First-principles data

We ran r²SCAN on MnPt3O6 (space group Cmmm) and found that its sizes of spin moments (with spin-orbit coupling, Mn) is 4.22 μB.